Simulation summary

bixbyite In2O3 (Ia-3), interstitial Si atom, charge +4
functional: DFT-PBEsol
separation between the silicon atom and each of its 2 nearest oxygen atoms: 1.63 Å
Si–O stretching force constant for the 2 nearest O neighbors: 24.9 eV/Å²
3rd to 4th shortest Si–O interatomic distance: 1.66 Å
Si–O bond-stretching force constant k (3rd–4th closest O atoms): 20.7 eV/Å²